Computed values

We ran binary-encounter-Bethe (BEB) theory on Hartree-Fock orbitals with an ωB97M-V threshold on gaseous AsO2F (name: fluorodioxoarsenic) (remark: not checked against measurements) and found that its total electron-impact ionization cross section at 15 eV is 0.131 Å², its total electron-impact ionization cross section at 20 eV is 0.981 Å², its total electron-impact ionization cross section at 30 eV is 2.89 Å², its total electron-impact ionization cross section at 50 eV is 4.90 Å², its total electron-impact ionization cross section at 70 eV is 5.69 Å² and its total electron-impact ionization cross section at 100 eV is 5.99 Å².